DFT results

Calculations on monoclinic ordered Si2Ge0.5Sn0.5C (space group Pm) (+3% biaxial strain in the (100) plane) with DFT (PBEsol) yield a lattice parameter a of 5.921 Å, a lattice constant b of 3.415 Å, a c lattice constant of 6.604 Å, a ρ_calc of 4.075 g/cm³, an average distance from each atom to its closest neighbor of 1.988 Å and a minimum first-shell distance around Sn of 2.227 Å.